2H-MoS2 (P63/mmc) doped on the Mo site to Re/(Re + Mo) = 12.5% (2.3×10²¹ cm⁻³), bulk layered crystal, periodic array of neutral dopants, at the undoped r2SCAN+rVV10 lattice, no spin-orbit coupling | TASK on r2SCAN+rVV10 geometries (remark: not checked against measurements) | shift on doping of the lowest level into which the conduction band edge splits: -0.174 eV | spectral weight of the lowest level into which the conduction band edge splits: 43 % | shift on doping of the second-lowest level into which the conduction band edge splits: -0.054 eV | spectral weight of the second-lowest level into which the conduction band edge splits: 48 %
α-cristobalite SiO2 cut along the (101) plane and hydroxylated to 4.9 Q³ Si–OH groups per nm², etch step (*O)3SiF + H2(g) → (*O)2SiHF + *OH (H2 breaking the Si-O back bond), 1.63 nm² cell | transition-state theory on HSE06-D3(BJ)//r2SCAN+rVV10 with a CCSD(T) cluster correction (remark: r2SCAN+rVV10 missed its lab check on barriers) | log10 of the rate of crossing the barrier in s⁻¹ (from the gas at 1 Torr, per free site, 25 °C): -43.1 | log10 of the rate of crossing the barrier in s⁻¹ (from the gas at 1 Torr, per free site, 250 °C): -23.0 | log10 of the rate of crossing the barrier in s⁻¹ (from the gas at 1 Torr, per free site, 600 °C): -12.2
decomposition of adsorbed Ru(acac)3 to adsorbed Ru(acac)2 and adsorbed acetylacetonate on the ruthenium (0001) surface precovered with 5.0 hydrogen atoms per square nanometer, 1.59 nm² cell, acac: acetylacetonate | harmonic transition-state theory on r2SCAN+rVV10//rev-vdW-DF2 (remark: the same calculation in rev-vdW-DF2 missed its lab check on clean surfaces' barriers; the search may have missed a lower arrangement of the layer; DFT didn't follow the whole path; may be too fast, as any rise to the separated fragments isn't counted) | log10 of the forward rate constant in s⁻¹ (200 °C): 8.8 | log10 of the forward rate constant in s⁻¹ (300 °C): 9.4 | log10 of the forward rate constant in s⁻¹ (400 °C): 9.9
third intermediate in the aqueous cleavage of the Si-O bond of Si(OH)F2-OH by F⁻, 3 further explicit waters, etchant at 1 mol/L, associative path; at this point: adduct | ωB97M-V/SMD//B3LYP-D4 | Si-O Wiberg bond order (bond to the leaving group): 0.31 | intrinsic atomic orbital charge on the central Si: 1.94 e | intrinsic atomic orbital charge on the leaving O: -0.71 e